Calculations on Pd2Sn3 (P63/mmc) with HSE06 yield a B$_{0}$ of 100 GPa.
With PET-OMAD-S (machine-learned potential), we obtain for BeHgSe5Zn3 (#44) a B$_{0}$ of 62 GPa.
With PBEsol, we obtain for Hf$_{2}$Ti$_{2}$N (Cmmm) a B$_{0}$ of 151 GPa.
With r²SCAN, we obtain for Ta$_{4}$InC$_{2}$As (P-6m2) a B$_{0}$ of 197 GPa.